Simulation summary

r2SCAN+rVV10 predicts that a gain peak (mostly the symmetric N-H stretch of weakly hydrogen-bonded NH2 bonded to Si) in the infrared difference spectrum (after less before, reacting groups only, field normal to the surface, 20 cm-1 line width) of the step N-H* + HfI4 → N-HfI3* + HI on β-phase Si₃N₄ (0001) surface with areal densities of 6.0 NH₂/nm² and 6.0 NH/nm² (cell area 1.5 nm²) (remark: such values missed their lab check in r2SCAN+rVV10; the product may have lower forms) has a harm. freq. of 3457 cm^-1.
DFT (PBEsol) predicts that the band of the antisymmetric Mo-C stretch of C bonded to three Mo, O and W (the 3rd highest in wavenumber of 3 such; one mode per cell) at the reacting site after the step W(CO)6 → W(CO)5* + CO* on pristine Mo(110) (cell area 1.1 nm²) (remark: such values missed their lab check in r2SCAN+rVV10; the product may have lower forms) has a harm. freq. of 334 cm^-1.
r2SCAN+rVV10 predicts that the band of the Al-C stretch of CH3 bonded to Al (one mode per cell) at the reacting site before the step AlMe2* → AlMe* + Me* (earlier: AlMe3 monomer dissociates at its bond to Me) on bare a-InGaZnO₄ (cell area 1.2 nm²) (remark: such values missed their lab check in r2SCAN+rVV10; one small patch, and a learned potential made the glass) has a harm. freq. of 558 cm^-1.
r2SCAN+rVV10 gives the band of the bend of SiH bonded to two Si and Sn (mixed with the bend of SiH bonded to three Si; the higher in wavenumber of 2 such; one mode per cell) at the reacting site before the step H* + H* → H2(g) (at neighbouring atoms of two dimers in one row (Si-H and Sn-H)) on H/Si(001)-(2×1) (cell area 2.4 nm²) a harm. freq. of 625 cm^-1 and a harmonic band position after H → D exchange of 464 cm^-1.
r2SCAN meta-GGA gives interstitial H next to interstitial H in rhombohedral LaAlO3 (R-3c) (charge +2, Ci symmetry, local vibrational mode: the 5th highest of 5, shared by the defect's H and H) a harm. freq. of 886 cm^-1.
r2SCAN+rVV10 gives the band of the Mo-Cl stretch of Cl bonded to Mo (one mode per cell) at the reacting site after the step MoO2Cl2 → MoO2Cl* + Cl* on bare monoclinic ZrO2(-111) (1.3 nm² cell) (remark: such values missed their lab check in r2SCAN+rVV10; the product may have lower forms) a harm. freq. of 411 cm^-1.
rev-vdW-DF2 predicts that the band of the symmetric N-C stretch of CH3 bonded to N (2 modes per cell) at the reacting site before the step O-Hf(C5H5)(NMe2)2* → O-HfH(C5H5)(NMe2)* + MeN=CH2 (earlier: HfCp(NMe2)3 binds at O-H and loses NMe2 as HNMe2) on hydroxylated α-cristobalite SiO₂(101) (single silanols, 4.9 OH/nm²) (cell area 1.6 nm²) (remark: such values missed their lab check in r2SCAN+rVV10) has an intensity-weighted centroid of the harmonic frequencies of 921 cm^-1.
DFT (PBEsol) predicts that the band of the Ge-H stretch of GeH bonded to Ge and two Si (one mode per cell) at the reacting site after the step O-H* + MoO2Cl2 → O-MoO2Cl* + HCl on Si₀.₅Ge₀.₅(100), dimers OH-terminated on Si and H-terminated on Ge, alternating sides along the row (cell area 1.2 nm²) (remark: one random arrangement of the alloy; the product may have lower forms) has a harm. freq. of 2028 cm^-1.